compound & system & theory & remark & result \\
\hline
TiN(111) with a complete NH monolayer at the would-be N positions & surface N atom (bonded to H and 3 Ti, and to Al of the adsorbate; 0.2 Å above the adsorbate-free surface's top heavy atom) beside the adsorbed product of the step N-H* + AlMe2(OiPr) → N-AlMe(OiPr)* + CH4, adsorbed at an areal density of 1.08/nm² & PBEsol ΔSCF on r2SCAN+rVV10 geometries & its lab check passed, but had no case like this; an idealized termination; the product may have lower forms & binding energy of the N 1s photoemission line (zero at the Fermi level, calibrated using one measured line) 397.27 eV; XPS chemical shift of N 1s from the substrate component -0.17 eV \\
hydroxylated monoclinic ZrO2(-111) surface (4.5 bridging OH/nm²) & N atom (in C9H17N2O3Zr; bonded to 2 C and Zr, and to Zr of the surface; one of 2 alike) of the adsorbed product of the step O-Zr(C5H5)(NMe2)2* + O3 → O-Zr(C5H5)(NMe2)(NMeCH2-OOOH)* (earlier: ZrCp(NMe2)3 binds at O-H and loses NMe2 as HNMe2), adsorbed at an areal density of 0.75/nm² & HSE06 ΔSCF on r2SCAN+rVV10 geometries & its lab check passed, but had no case like this; the product may have lower forms & binding energy E_b of the nitrogen 1s level with respect to the vacuum level of the surface without adsorbates (calibrated to one measured line) 402.80 eV \\
(0001)-oriented β-Si3N4 with surface concentrations of 6.0 × 10¹⁴ NH2/cm² and 6.0 × 10¹⁴ NH/cm² & surface N atom (bonded to H and Si, and to Si of the adsorbate; donating an H bond to N; level with the adsorbate-free surface's top heavy atom) beside the adsorbed product of the step N-Si(SiCl3)Cl2* + H → N-Si(SiCl3)Cl* + HCl (earlier: Si2Cl6 binds at N-H and loses Cl as HCl; SiCl3 = trichlorosilyl), adsorbed at an areal density of 0.67/nm² & r2SCAN ΔSCF on r2SCAN+rVV10 geometries & its lab check passed, but had no case like this; the product may have lower forms & binding energy E_b of the nitrogen 1s level with respect to the vacuum level of the surface without adsorbates (calibrated to one measured line) 401.61 eV; XPS chemical shift of N 1s from the substrate component 1.19 eV; ΔBE_initial(N 1s) vs. substrate peak 1.16 eV; N 1s core-level shift from the substrate line (final-state part only) 0.03 eV \\
hydroxylated (001) face of anatase-phase TiO2 bearing 4.7 terminal OH groups per square nanometer & N atom (bonded to 2 C and Hf; one of 2 alike) of intact adsorbed Hf(NMe2)4, adsorbed at an areal density of 0.78/nm² & HSE06 ΔSCF on r2SCAN+rVV10 geometries & its lab check passed, but had no case like this; the real surface's full reconstruction is left out; at best metastable, as a reacted form is lower & binding energy E_b of the nitrogen 1s level with respect to the vacuum level of the surface without adsorbates (calibrated to one measured line) 402.95 eV \\
hydroxylated monoclinic HfO2(-111), with 2.3 terminal OH and 2.3 bridging OH per nm² & N atom (in C6H19N3OTa; bonded to 2 C and Ta; accepting an H bond from O; one of 2 alike) of the adsorbed product of the step O-Ta(NMe2)4* + H2O → O-Ta(NMe2)3(OH)* + HNMe2 (earlier: Ta(NMe2)5 binds at O-H and loses NMe2 as HNMe2), coverage 0.76 per nm² & HSE06 ΔSCF on r2SCAN+rVV10 geometries & its lab check passed, but had no case like this; the product may have lower forms & binding energy E_b of the nitrogen 1s level with respect to the vacuum level of the surface without adsorbates (calibrated to one measured line) 403.16 eV \\
bare W(110) slab & N atom (in C2H6N; bonded to 2 C, and to 2 W of the surface; one of 2 alike) of the adsorbed product of the step Ti(NMe2)3* → Ti(NMe2)2* + NMe2* (earlier: Ti(NMe2)4 dissociates at its bond to NMe2), adsorbed at an areal density of 0.88/nm² & r2SCAN ΔSCF on r2SCAN+rVV10 geometries & its lab check passed, but had no case like this; the product may have lower forms & binding energy of the N 1s photoemission line (zero at the Fermi level, calibrated using one measured line) 398.55 eV \\
bare cubic TaN(100), distorted & N atom (bonded to 2 C and Hf, and to Ta of the surface; N-C 1.47 to 1.48 Å, N-Hf 2.13 Å, N-surface Ta 2.37 Å) of intact adsorbed Hf(NEtMe)4, coverage 0.65 per nm² & PBEsol ΔSCF on r2SCAN+rVV10 geometries & its lab check passed, but had no case like this; the thin slab distorts; the surface is metastable, as it has a lower form; the slab is probably too thin, so it may be 0.4 eV off; the hole is probably overscreened in this small cell & binding energy of the N 1s photoemission line (zero at the Fermi level, calibrated using one measured line) 399.81 eV; XPS chemical shift of N 1s from the substrate component 1.18 eV \\
fluorinated wurtzite ZnO(10-10) slab, 11.9 F per nm² & N atom (bonded to 2 C and Si, and to Zn of the surface) of intact adsorbed SiMe3(NMe2), adsorbed at an areal density of 0.75/nm² & r2SCAN ΔSCF on r2SCAN+rVV10 geometries & its lab check passed, but had no case like this; the surface is metastable, as it has a lower form; a bond of the surface opens & binding energy E_b of the nitrogen 1s level with respect to the vacuum level of the surface without adsorbates (calibrated to one measured line) 406.07 eV \\
α-cristobalite SiO2(101) with 4.9 single silanols per nm² & N atom (in C6H18N3Zr; bonded to 2 H and Zr; accepting an H bond from O) of the adsorbed product of the step O-Zr(NEtMe)3* + NH3 → O-Zr(NH2)(NEtMe)2* + HNEtMe (earlier: Zr(NEtMe)4 binds at O-H and loses NEtMe as HNEtMe), coverage 0.61 per nm² & r2SCAN ΔSCF on r2SCAN+rVV10 geometries & its lab check passed, but had no case like this; the product may have lower forms & binding energy E_b of the nitrogen 1s level with respect to the vacuum level of the surface without adsorbates (calibrated to one measured line) 403.34 eV \\
amorphous Si2N2O terminated with 1.7 NH2, 3.4 OH and 3.4 NH per nm² & surface N atom (bonded to 2 Si, and to C of the adsorbate; 2.7 Å below the adsorbate-free surface's top heavy atom) beside reacted CF2 (inserted into a surface Si-N bond), adsorbed at an areal density of 0.85/nm² & HSE06 ΔSCF on r2SCAN+rVV10 geometries & its lab check passed, but had no case like this; one small patch, and a learned potential made the glass; the surface is metastable, as it has a lower form; other products may be lower & binding energy E_b of the nitrogen 1s level with respect to the vacuum level of the surface without adsorbates (calibrated to one measured line) 403.24 eV; XPS chemical shift of N 1s from the substrate component 0.97 eV \\
Si(110) with an overlayer of SiO2 & added N atom (bonded to 2 H at 1.01 Å and 1 Si at 1.70 Å; 2.0 Å into the amorphous SiO2 from the interface) at a Si dangling bond (backed by two O and one Si) with added NH2 (charge 0; 1.7 Å into the amorphous SiO2 from the interface) in a stack & r2SCAN ΔSCF on HSE06 geometries & atoms' shifts narrowly missed their lab check; one small model of the interface & N 1s BE (vs. Si VBM, calibrated to one measured peak) 397.70 eV \\
bare Ir(111) slab & N atom (bonded to 2 H and C, and to Ir of the surface) of intact adsorbed MeNH2, adsorbed at an areal density of 0.98/nm² & r2SCAN ΔSCF on r2SCAN+rVV10 geometries & its lab check passed, but had no case like this & binding energy of the N 1s photoemission line (zero at the Fermi level, calibrated using one measured line) 399.94 eV \\
bare Co(0001) slab & N atom (bonded to 3 F, and to Co of the surface) of intact adsorbed NF3, adsorbed at an areal density of 1.19/nm² & r2SCAN ΔSCF on r2SCAN+rVV10 geometries & its lab check passed, but had no case like this; at best metastable, as a reacted form is lower & binding energy of the N 1s photoemission line (zero at the Fermi level, calibrated using one measured line) 404.68 eV \\
hydroxylated α-Al2O3(0001) surface with 15.3 bridging OH groups per nm² & N atom (in a molecule with no bond to the surface; bonded to 2 H and C; accepting an H bond from O, donating an H bond to O) of intact adsorbed BuNH2, adsorbed at an areal density of 0.73/nm² & HSE06 ΔSCF on r2SCAN+rVV10 geometries & - & binding energy E_b of the nitrogen 1s level with respect to the vacuum level of the surface without adsorbates (calibrated to one measured line) 403.89 eV \\
amorphous HfO2 on amorphous InGa3Zn2O8 & added N atom (bonded to 2 Ga at 1.87 to 1.88 Å, 1 Zn at 2.02 Å and 1 In at 2.17 Å; 6.3 Å into the amorphous InGa3Zn2O8 from the interface) at N on O's site with added H (charge 0; 4.9 Å into the amorphous InGa3Zn2O8 from the interface) in a stack & HSE06 ΔSCF & atoms' shifts narrowly missed their lab check; one small model of the interface; includes a wider rearrangement of the stack & N 1s photoelectron binding energy E_b (from the a-InGa3Zn2O8 valence-band top, scale anchored to one experimental line) 394.53 eV \\
bare hexagonal La2O3(0001) surface & N atom (bonded to 2 C and Hf, and to La of the surface; one of 3 alike) of intact adsorbed Hf(NMe2)4, adsorbed at an areal density of 0.83/nm² & r2SCAN ΔSCF on r2SCAN+rVV10 geometries & its lab check passed, but had no case like this; a little less sure, as it converged slowly & binding energy E_b of the nitrogen 1s level with respect to the vacuum level of the surface without adsorbates (calibrated to one measured line) 402.41 eV \\
clean (10-10) surface of AlN & N atom (in C10H24N3W; bonded to 2 C and W, and to Al of the surface) of reacted W(NtBu)2(NMe2)2 (split into C10H24N3W (on Al and N) and C2H6N (on Al)), adsorbed at an areal density of 0.59/nm² & r2SCAN ΔSCF on r2SCAN+rVV10 geometries & its lab check passed, but had no case like this; other products may be lower & binding energy E_b of the nitrogen 1s level with respect to the vacuum level of the surface without adsorbates (calibrated to one measured line) 403.94 eV; XPS chemical shift of N 1s from the substrate component 2.83 eV; ΔBE_initial(N 1s) vs. substrate peak 2.52 eV; N 1s core-level shift from the substrate line (final-state part only) 0.31 eV \\
a-InGaZnO4 (6.9 OH/nm²) & N atom (in C7H12NOZr; bonded to 2 C and Zr, and to Ga of the surface) of the adsorbed product of the step O-Zr(C5H5)(NMe2)2* + H2O → O-Zr(C5H5)(NMe2)(OH)* + HNMe2 (earlier: ZrCp(NMe2)3 binds at O-H and loses NMe2 as HNMe2), adsorbed at an areal density of 0.86/nm² & r2SCAN ΔSCF on r2SCAN+rVV10 geometries & its lab check passed, but had no case like this; one small patch, and a learned potential made the glass; the surface is metastable, as it has a lower form; the product may have lower forms & binding energy E_b of the nitrogen 1s level with respect to the vacuum level of the surface without adsorbates (calibrated to one measured line) 403.35 eV \\
bare Ge(100), with buckled dimers (p(2×2)) & N atom (in C4H10N; bonded to 2 C, and to Ge of the surface) of the adsorbed product of the step SiH2(NEt2)2 → SiH2(NEt2)* + NEt2*, coverage 0.78 per nm² & r2SCAN ΔSCF on r2SCAN+rVV10 geometries & its lab check passed, but had no case like this; the product may have lower forms & binding energy E_b of the nitrogen 1s level with respect to the vacuum level of the surface without adsorbates (calibrated to one measured line) 402.45 eV \\
TiN(001)/amorphous HfO2/TiN(001) & N atom (bonded to 6 Ti at 2.05 to 2.20 Å; bonded to the added Ti; in the electrode's outer plane) at Ti on Hf's site (2.1 Å into the amorphous HfO2 from the electrode's outer plane) in a stack & PBEsol ΔSCF on r2SCAN geometries & atoms' shifts narrowly missed their lab check; one small model of the interface; the stack has a lower, rebuilt form & N 1s CEBE (zero at E_F, scale calibrated to one measured line) 397.58 eV; N 1s core-electron binding energy (CEBE) minus its mean inside the electrode without the defect 0.22 eV; N 1s core-level shift in the initial-state approximation, relative to the average for atoms inside the electrode in the absence of the defect 0.18 eV; screening contribution to the N 1s binding-energy shift, referenced to the average inside the electrode of the defect-free stack 0.04 eV \\
pristine p(2×2)-reconstructed Si(100) with buckled dimers & N atom (in C6H18N3Ti; bonded to 2 C and Ti; one of 2 alike) of the adsorbed product of the step Ti(NMe2)4 → Ti(NMe2)3* + NMe2*, adsorbed at an areal density of 0.85/nm² & PBEsol ΔSCF on r2SCAN+rVV10 geometries & its lab check passed, but had no case like this; the product may have lower forms & binding energy E_b of the nitrogen 1s level with respect to the vacuum level of the surface without adsorbates (calibrated to one measured line) 403.60 eV \\
clean (110) surface of GaAs & N atom (bonded to 2 C and Ti; one of 2 alike) of intact adsorbed Ti(NMe2)4, adsorbed at an areal density of 0.74/nm² & HSE06 ΔSCF on r2SCAN+rVV10 geometries & its lab check passed, but had no case like this & binding energy E_b of the nitrogen 1s level with respect to the vacuum level of the surface without adsorbates (calibrated to one measured line) 403.35 eV \\
Mo(110)-(2×1) with 0.5 ML of O in threefold hollow sites & N atom (bonded to 2 C and Ti; one of 2 alike) of intact adsorbed Ti(NMe2)4, adsorbed at an areal density of 0.89/nm² & PBEsol ΔSCF on r2SCAN+rVV10 geometries & its lab check passed, but had no case like this; at best metastable, as a reacted form is lower & binding energy of the N 1s photoemission line (zero at the Fermi level, calibrated using one measured line) 397.99 eV \\
(0001) surface of ruthenium with every fcc hollow occupied by one hydrogen atom & N atom (bonded to 2 C and Si) of intact adsorbed SiH3(NEt2), adsorbed at an areal density of 0.99/nm² & PBEsol ΔSCF on r2SCAN+rVV10 geometries & its lab check passed, but had no case like this & binding energy of the N 1s photoemission line (zero at the Fermi level, calibrated using one measured line) 398.35 eV \\